DFT results

IrNi₁₂Ga₃ intermetallic in P4/mmm, #123 by PBEsol -> density of states within about 0.4 eV of the Fermi level 1.126 states/eV per atom, spin polarisation near the Fermi level -15.18 %, largest spin moment on one atom 0.530 μB
Mo2RuNiSi2 in P-4m2 by MACE-MPA-0 (machine-learned potential) -> energy relative to the R3m order -15.49 meV/atom
Zr₂TiSe₃Te₃ in P3m1, #156, under an applied pressure of 3 GPa by rev-vdW-DF2 -> density of states within about 0.2 eV of the Fermi level 0.339 states/eV per atom
KHSe in P2₁/m, #11, lattice parameters set to RbHSe values by HSE06 -> elastic Debye temperature 133.1 K